Computed values

formula & system & method & remark & lowest-formation-energy charge state with the Fermi level at the valence band edge of amorphous HfO2 [e] & thermodynamically stable charge state for E_F at the a-HfO2 CBM [e] \\
\hline
V_O near the a-HfO2/a-Al2O3 interface & 0.9 Å into the amorphous Al2O3 from interface 1, at a site bonded to 2 Al + 1 Hf & HSE06 & one site in one model; shallow levels aren't counted; a lower structure may be missing & 2 & 0.00 \\